[rev-vdW-DF2] SbF5 (P63/mmc): volume = 16.5 A^3/atom